Formula & Symmetry & System & Functional & Remark & Result \\
\hline
orthorhombic W$_2$TiMoTe$_8$ & Pmm2, No. 25 & neutral W vacancy (site 1 of 2), 24-atom cell, μ$_i$ = μ$_i$(pure element) & r²SCAN+rVV10 & - & defect formation enthalpy ΔH$_f$ 2.6 eV \\
tetragonal InGa$_2$Al$_2$P$_5$ & I-4m2, No. 119 & - & DFT (PBEsol) & - & theoretical largest energy gap near the Fermi level 1.239 eV; theoretical electronic gap between occupied and empty levels 1.239 eV \\
Y3WO7 & C2221 & neutral W vacancy, 44-atom cell, from the pure elements & hybrid DFT (HSE06) & doubtful: it includes the strain energy of another functional's geometry & defect formation enthalpy ΔH$_f$ 6.2 eV \\
monoclinic BeCdHgTe$_3$ & Cm, No. 8 & neutral Hg vacancy, 36-atom cell, μ$_i$ = μ$_i$(pure element) & r²SCAN+SOC & doubtful: it includes the strain energy of another functional's geometry & defect formation enthalpy ΔH$_f$ 1.6 eV \\
monoclinic W$_4$S$_4$Te$_3$Se & Cm, No. 8 & - & rev-vdW-DF2 & - & excess enthalpy over a mechanical mixture of P-6m2 WSSe and P-6m2 WSTe 1.405 meV atom⁻¹ \\
monoclinic Ta$_5$In & C2/m, No. 12 & substitutional vanadium impurity at the Ta site (site 1 of 3), 1 out of 20 & DFT (PBEsol) & - & substitution energy 0.0 eV \\
tetragonal Sr$_2$SnO$_4$ & P4$_2$/ncm, No. 138 & substitutional Bi impurity at the Sn site, 1 out of 4 & DFT (r2SCAN) & doubtful & total spin magnetic moment of the cell 0.375 μ_B; largest atomic spin magnetic moment 0.072 μ_B \\
monoclinic BaCaZn & C2/m, No. 12 & - & DFT (r2SCAN) & - & V/N 39 Å^3/atom \\
monoclinic Ca$_2$N$_2$S & C2/c, No. 15 & (010) slab, 3.9 Å thick layer & hybrid DFT (HSE06) & - & theoretical lowest direct bandgap 1.035 eV \\
orthorhombic W$_2$MoCo$_3$ & Pmm2, No. 25 & (110) slab, 4.3 Å thick layer & AM05 & - & density of states N(E) averaged over approximately E$_F$ ± 0.2 eV 1.126 states/eV per atom \\
tetragonal CoPtCu$_2$ & I-4m2, No. 119 & (100) slab, 5.5 Å thick layer & DFT (LDA) & - & total magnetic moment per atom 0.5 Bohr magnetons per atom \\
monoclinic SnHfSe$_3$ & P2$_1$/m, No. 11 & two-dimensional crystal, number of layers: 1 & DFT (r2SCAN) & doubtful: it includes the strain energy of another functional's geometry & E$_{form}$ -1.0 eV per atom \\
monoclinic GaAl$_2$PSb$_2$ & Cm, No. 8 & (010) slab, 4.2 Å thick layer & PET-OMAD-S+D3(BJ) (machine-learned potential) & - & γ$_{surf}$ 0.8 J m-2 \\
orthorhombic AgNCO & Cmcm, No. 63 & substitutional Cl impurity at the O site, Cl doping level: 12.5% & DFT (LDA) & doubtful: the moment doesn't fit the electron count, so bands are partly filled on this k-mesh & total spin magnetic moment of the cell 0.807 μ_B; largest atomic spin magnetic moment 0.174 μ_B \\
AlGa5P2As4 & C2/m & - & DFT (PBEsol) & - & bulk modulus B$_0$ 87 GPa \\
Li2CuO2 & C2/m & Se substituting for O, 1 in 12 & r²SCAN0 & - & theoretical electronic gap between occupied and empty levels 3.381 eV; total spin magnetic moment of the cell 6 μ_B; largest atomic spin magnetic moment 0.759 μ_B \\
monoclinic AuGaS$_2$ & Cc, No. 9 & substitutional Sn impurity at the Ga site, 1 out of 8 & DFT (r2SCAN) & - & total spin magnetic moment of the cell 1 μ_B; largest atomic spin magnetic moment 0.174 μ_B \\
rhombohedral Hf$_2$WCr$_3$ & R-3m, No. 166 & - & PBEsol+DMFT & - & largest screened d-shell local moment in the paramagnetic phase 0.145 μ_B; maximum instantaneous local moment of a d shell 2.028 μ_B \\
hexagonal Fr$_3$OI & P6$_3$/mmc, No. 194 & - & DFT (PBEsol) & - & arithmetic mean of the Voigt and Reuss shear moduli 5.68 GPa; VRH-averaged elastic modulus E 14.57 GPa; C$_{11}$ 21.12 GPa; C$_{12}$ 7.00 GPa; C$_{13}$ 3.72 GPa \\
V3Ga2N & P4132 & - & hybrid DFT (HSE06) & doubtful: it includes the strain energy of another functional's geometry & E$_{form}$ -0.7 eV per atom \\
tetragonal Ca$_2$Ru$_3$CoB$_4$ & P-4m2, No. 115 & substitutional C impurity at the B site (next to 4 Ru), 1 out of 16 & optB88-vdW & doubtful: it includes the strain energy of another functional's geometry & substitution energy 0.7 eV \\
tetragonal LaPdIn$_4$Ga$_2$ & P4/mmm, No. 123 & neutral C interstitial, 32-atom host supercell & hybrid DFT (HSE06) & - & density of states N(E) averaged over approximately E$_F$ ± 0.4 eV 0.275 states/eV per atom \\
triclinic MgAuF$_5$ & P-1, No. 2 & neutral F vacancy (site 1 of 3), 28-atom host supercell & DSH & doubtful & theoretical largest energy gap near the Fermi level 5.020 eV \\
rhombohedral PtAuAg$_2$ & R-3m, No. 166 & (11-20) slab, 8.4 Å thick layer & DFT (r2SCAN) & - & work function 4.5 eV \\